Computed values

Q: What does HISS give for an interstitial H atom near the interface of an Al2O3 layer on Ge(001) (depth 6.8 Å into Ge measured from interface 2, the lower Ge(001) face facing Al2O3, 2 Ge bonding partners at charge +1, 1 Ge at charge -1) (remark: one site in one model; a metastable level in HSE06; not converged with the cell's size; the same calculation in HSE06 missed its lab check)?
A: The transition level above valence band of Ge (+1/0) is 0.63 eV and the transition level above valence band of Ge (0/-1) is 0.54 eV.